First-principles data

We ran SevenNet-l3i5 (machine-learned potential) on Pd8Al2Sb (C2/m, no. 12) and found that its volume is 15.7 Å³ per atom. When the (100) surface plane of La2Pt2Au (P4/mbm, no. 127) (11.5-Å-thick slab) is calculated with DFT-r2SCAN, the work function is 3.07 eV.